DFT results

Crystal	System	Functional	Remark	Result
isolated slab with 6 metal-atom layers built from bulk ferroelectric Pca21 ZrO2 in the (001) orientation	P along c, 1×2 supercell, 2 × (OH⁻ on the P+ face, H⁺ on the P− face), 1 Y_Zr and 1 H_i per 53 Å² cell, dopants in the surface cation layer of the P− face	PBEsol on r2SCAN+rVV10 geometries	not checked against measurements	solution energy for uptake of bixbyite Y2O3 and H2O and release of monoclinic ZrO2 -1.417 eV per Y
a free-standing (111) film of 6 cation layers cut from cubic (fluorite, Fm-3m) CeO2	1×2 cell, bare, doped with 2 Y for Ce and 1 O vacancy per 102 Å² cell, dopants in the second cation layer	PBEsol on r2SCAN+rVV10 geometries	not checked against measurements	solution energy (taking up bixbyite Y2O3 and giving off fluorite CeO2) 0.243 eV per Y; dopant-induced shift in the vacuum-level step ΔE_vac (dopant side minus far side) -0.38 eV
slab model of the tetragonal Hf0.5Zr0.5O2 (101) surface (P42/nmc, free-standing, 6 cation layers)	indexed on a 3.6 × 3.6 × 5.2 Å cell, Hf and Zr in alternate planes, bare, doped with 1 Y for Hf and 1 interstitial H per 45 Å² cell, dopants in the middle layers	r2SCAN+rVV10	not checked against measurements; the doped film is only metastable	solution energy for uptake of bixbyite Y2O3 and H2O and release of monoclinic HfO2 0.224 eV per Y; absolute value of the change in the vacuum potential jump on dopant incorporation 0.16 eV
a free-standing (001) film of 6 cation layers cut from antipolar orthorhombic (Pbca) HfO2	indexed on a 10.0 × 5.2 × 5.0 Å cell, bare, doped with 2 Y for Hf and 1 O vacancy per 52 Å² cell, dopants in the second cation layer	LDA on r2SCAN+rVV10 geometries	not checked against measurements; includes a lasting rearrangement of the host; includes a move of the O vacancy to the surface	ΔE_sol (host + bixbyite Y2O3 → doped host + monoclinic HfO2) -0.058 eV per Y; dopant-induced shift in the vacuum-level step ΔE_vac (dopant side minus far side) -0.47 eV